Within RPBE//rev-vdW-DF2, the splitting of adsorbed SiHCH3 into adsorbed SiCH3 and one hydrogen adatom on the silicon-terminated (210) face of TiSi (axis lengths b < c < a) (remark: not checked against measurements) is found to have an energy of reaction with all species adsorbed separately of 0.61 eV.

Within rev-vdW-DF2, the decomposition of surface-bound SiHSiH to 2 surface-bound SiH fragments on the Ru(10$\bar{1}$1) facet (remark: not checked against measurements; an adsorbate has partly split) is found to have an energy of reaction with all species adsorbed separately of -0.05 eV.

Within rev-vdW-DF2, the reaction H2* → 2 H* on Ir(111) precovered with 15.5 Zn per nm² (1.03 nm² cell) (remark: not checked against measurements) is found to have an energy of reaction with all species adsorbed separately of 0.85 eV.

the reaction Al(N(CH3)2)3Cl* → Al(N(CH3)2)3* + Cl* on Al-terminated θ-CuAl2(001) was studied in r²SCAN+rVV10//rev-vdW-DF2 (remark: this method puts whole depositions too far uphill), where its energy of reaction with all species adsorbed separately equals 0.40 eV.

Within r²SCAN on r²SCAN+rVV10 geometries, the reaction Hf-O + HBr → Hf-Br + H-O of one molecule with one Hf-O bond in amorphous phase of HfO$_2$ (at one representative 2.26 Å Hf–O bond, attacked Hf coordinated by 7 O, leaving O by 4 Hf at 103°, 114° and 137° to that bond) (remark: the same calculation in r2SCAN+rVV10 missed its lab check on reaction energies; a learned potential made the glass; other bonds change too; the search is unsure in glasses with a metal; the molecule falls apart with no barrier; includes a lasting rearrangement of the glass) is found to have an energy change on reaction, starting from the free gas and the gas-free glass (negative when favoured) of 3.03 eV.

Within optB88-vdW//rev-vdW-DF2, the dissociation of adsorbed SiH$_2$CH$_3$ into adsorbed SiHCH$_3$ and H on the Ni/Si-terminated NiSi(111) surface (remark: not checked against measurements) is found to have an energy of reaction with all species adsorbed separately of -0.41 eV.

Within optB88-vdW//rev-vdW-DF2, cyclo[C(CH$_2$CH$_3$)(SiI$_3$)CHCHCHCH]* → cyclo[C(CH$_2$CH$_3$)(SiI$_2$)CHCHCHCH]* + I* on Ni-terminated δ-Ni$_2$Si(100) (axes b < a < c) (remark: not checked against measurements) is found to have an energy of reaction with all species adsorbed separately of -2.49 eV.

The reaction Ru(EtCp)2 → C14H17Ru* + H* (by C-H scission, on the surface's metal atoms; Ru(EtCp)2 = bis(ethylcyclopentadienyl)ruthenium) at a full inhibitor layer of 3-hexyne (bound by hexyne → C6H9* + ½ H2; 2.8 per nm²), less one molecule per cell, on pristine TiN(100) (cell footprint 1.78 nm²) was studied in r²SCAN+rVV10 (remark: not checked against measurements), where its adsorbed-product state energy with respect to the isolated reactants equals -0.01 eV.

The reaction [C5H7O2]* + Mo(NtBu)2(NMe2)2 → NMe2* + [C5H7O2]Mo(NtBu)2(NMe2)* (Mo(NtBu)2(NMe2)2 = bis(tert-butylimido)bis(dimethylamido)molybdenum) at a full inhibitor layer of acetylacetone (enol) (bound by Hacac → C5H7O2* + ½ H2; 2.7 per nm²) on clean W(110) (cell footprint 1.48 nm²) was studied in optB88-vdW//r²SCAN+rVV10 (remark: not checked against measurements), where its adsorbed-product state energy with respect to the isolated reactants equals 1.74 eV.

the H-transfer step from adsorbed CH$_3$CH(CH$_2$)OH to the Mo(110) surface, CH$_3$CH(CH$_2$)OH* → CH$_3$C(CH$_2$)OH* + H* was studied in optB88-vdW//rev-vdW-DF2 (remark: not checked against measurements), where its energy of reaction with all species adsorbed separately equals -0.45 eV.

Within rev-vdW-DF2, the reaction CH3C* → CH3* + C* on Si-terminated HfSi(210) (axes b < c < a) (remark: not checked against measurements; the surface itself rearranges) is found to have an energy of reaction with all species adsorbed separately of 1.14 eV.

the reaction Hf(N(CH3)2)2(NH)* → Hf(N(CH3)2)2N* + H* on Hf/N-terminated HfN(100) was studied in optB88-vdW//rev-vdW-DF2 (remark: this method puts whole depositions too far uphill; the program warned about an electronic state), where its energy of reaction with all species adsorbed separately equals -0.20 eV.

Within RPBE//rev-vdW-DF2, the reaction cyclo[CH(SiI3)CHCHCHCH]* → cyclo[CH(SiI2)CHCHCHCH]* + I* on Si-terminated C49-TiSi2(021) (axes a < c < b) (remark: not checked against measurements) is found to have an energy of reaction with all species adsorbed separately of -0.49 eV.

The reaction Si-O + H2O → Si-OH + H-O of one molecule with one Si-O bond in SiOCN (amorphous, 11 at% H, model formula Si$_{40}$O$_{40}$N$_{18}$C$_{10}$H$_{14}$) (single site chosen for a low-energy transition state: bond length 1.68 Å, Si under attack with 2 O and 2 C neighbors, departing O with 2 Si neighbors and a bond angle of 133°) was studied in r²SCAN+rVV10 (remark: this method missed its lab check on reaction energies; the glass is a bond-switching model; the attacked bond doesn't fully break), where its energy change on reaction, starting from the free gas and the gas-free glass (negative when favoured) equals 0.21 eV.

Within HSE06-D3(BJ)//r²SCAN+rVV10, the reaction Ge-H* + BCl3 → Ge-Cl* + BHCl2 on Si0.5Ge0.5(100)-(2×1), with one H on each dimer atom (1.22 nm² cell) (remark: not checked against measurements; one random arrangement of the alloy) is found to have an adsorbed-product state energy with respect to the isolated reactants of -0.49 eV, an overall reaction energy, separated reactants to separated products of -0.12 eV and a reaction energy for desorption of the gaseous product of 0.36 eV.

Within rev-vdW-DF2, I atom transfer from adsorbed SiCl$_2$I$_2$ to the Si-terminated NbSi$_2$(10$\bar{1}$2) surface, leaving SiCl$_2$I* (remark: not checked against measurements) is found to have an energy of reaction with all species adsorbed separately of -1.65 eV.